Calculated properties

Crystal & System & Theory & Remark & Result \\
\hline
(111) surface of silicon with one H atop every top-layer Si atom & etch step (*Si)3SiH + H2O(g) → (*Si)2SiH(OH) + *SiH (H2O breaking the Si-Si back bond), simulation cell with a 1.15 nm² cross-section parallel to the surface & r2SCAN+rVV10 & not checked against measurements & initial-state adsorption energy E_ads (negative values indicate binding) -0.11 eV; reaction energy relative to the separated reactants 0.09 eV \\
(101) surface of α-cristobalite SiO₂ with a single-silanol density of 4.9 nm⁻² & etch step (*O)SiF3 + MeOH(g) → *OH + SiF3(OCH3)(g) (MeOH breaking the last Si-O back bond; once the site has reacted with 2 HF), computational cell spanning 1.63 nm² in the surface plane & r2SCAN+rVV10 & not checked against measurements & binding energy of the reactant to the surface (negative if bound) -0.76 eV; reaction energy from separated reactants to separated products 0.22 eV; ΔEr for the most favorable site identified (isolated reactants → isolated products) 0.13 eV; reaction energy ΔEr (free reactants to adsorbed products, desorption excluded) -0.45 eV; E_des of the gaseous product 0.67 eV \\